Computed values

Task: estimate the r²SCAN with HSE06 band edges result for the point defect Pd_Ta in B-Ta2O5 [No. 15].
Answer: unpaired electron count at charge +2 3, unpaired electron count at charge +1 2, unpaired electron count at charge 0 1, unpaired electron count at charge -1 0.00, unpaired electron count at charge -2 1 and unpaired electron count at charge -3 2